DFT results

## ordered inverse spinel dizinc stannate(2 1 0) surface (P4_122, no. 91)
DFT-r2SCAN results
surface energy: 1.4 J m-2

## Heusler Ni2NbGa(1 1 0) surface (Fm-3m, no. 225), without spin polarization
DFT-PBEsol results
surface energy: 2.1 J m-2

## Zr6Ni16Si7 (Fm-3m)
DFT-r2SCAN results
incompressibility: 205 GPa

## sodium metagallate (NaGaO2) (Pbca, no. 61), interstitial Se atom (Se_{i})
DFT-r2SCAN results
interstitial selenium binding energy: -2.60 eV
partial atomic volume of a single added Se atom: 18.2 Å3
difference in total cell magnetic moment (with minus without one interstitial Se atom): 0.00 μ_B